First-principles data

Calculations on Ag2CuPO4 [P1] with HSE06 yield a calculated band gap Eg of 1.63 eV.
With r2SCANh, we obtain for BaHgSe2 [Pca21] a formation energy of -1.38 eV atom⁻¹.
Calculations on Pb2Bi2Cu2O4TeSe [Pmma] with r2SCAN+rVV10 yield an average volume per atom of 18.7 Å³/atom.
Calculations on a He_i center in LuHf2Ta4N8 [P2/m] with r2SCAN yield an interstitial helium binding energy of -0.73 eV, a volume change on inserting one He atom of 1.9 Å³ and a ΔM_tot of the cell on adding one He atom of 0.00 μ_B.
Calculations on Mn2FeCo5Sn2 [I4/mmm] with r2SCAN yield a maximum magnetic moment on an individual atom of 3.74 μ_B, a magnetic polarization J of 1.55 T, a modulus of the electron spin polarization P(EF) of 3 % and a magnetic energy difference ΔE = E_other − EFM (lowest-energy other order) of 8 meV per magnetic atom.
Calculations on NbReO6 [P-421m] with r2SCAN+rVV10 yield a crystallographic density Dx of 6.46 g cm⁻³, a signed distance to the hull of all other phases (positive above) of -6 meV atom⁻¹ and an atomisation energy per atom of 6.20 eV atom⁻¹.
Calculations on Cs2Ca6Au2PbSb3 [P4mm] with r2SCAN+rVV10 yield a K0 of 29 GPa.
Calculations on Li2CaMgAl2N4 [P21/c] with r2SCAN yield an average volume per atom of 11.1 Å³/atom.
With HSE06, we obtain for KY2CuS4 [Cmcm] a calculated band gap Eg of 1.90 eV.
With HSE06, we obtain for Mg2CdBe2Te5 [Cc] a calculated band gap Eg of 3.12 eV.
Calculations on SrAg3F6 [Cmmm] with HSE06 yield a calculated min. direct gap of 1.43 eV.
Calculations on an YThSi2(110) slab [C2/c] with r2SCAN yield a surface energy of 1.14 J/m2.
Calculations on a Mg2Cu(010) slab [Fddd] with r2SCAN yield a workfunction of 3.79 eV.
With r2SCAN, we obtain for Cu3Pt3Ru4Ir2O24 [Cmmm] a formation energy of -0.86 eV atom⁻¹.
With the study of a defect (r2SCAN+rVV10, against HSE06's band edges, with one trapped carrier's self-interaction removed), we obtain for a H_i center in 1T-SnS2 an energy of formation of the defect with the Fermi energy at the gap centre, in the growth limit that favours it of 0.69 eV.
With r2SCAN, we obtain for Ti3Fe5Ge2 [R-3m] an average volume per atom of 12.0 Å³/atom.
Calculations on a Nb2Se9(10-1) slab [P-1] with r2SCAN+rVV10 yield a surface energy of 0.17 J/m2.
With r2SCAN, we obtain for TlIn3P4 [P-43m] a K0 of 65 GPa.
With r2SCAN+rVV10, we obtain for Zn3In2Ge3Te9 [P3m1] a formation energy of -0.25 eV atom⁻¹.
Calculations on the (201) surface of MgZr2Cu2 [P4/mbm] with r2SCAN yield a surface energy of 1.59 J/m2.
Calculations on an Y2Pd5Si2(112) slab [P4/mmm] with r2SCAN yield a workfunction of 4.30 eV.
With the study of a defect (r2SCAN+rVV10, against HSE06's band edges), we obtain for a H_i center in CuHg2Be2GaTe6 [P2221] an energy of formation of the defect with the Fermi energy at the gap centre, in the growth limit that favours it of 1.88 eV.
With r2SCAN+rVV10, we obtain for Sc2Al2Si11C11O6 [P3m1] an average volume per atom of 10.5 Å³/atom.
Calculations on PtIn16Sn15O56 [R-3m] with r2SCAN yield an average volume per atom of 12.1 Å³/atom.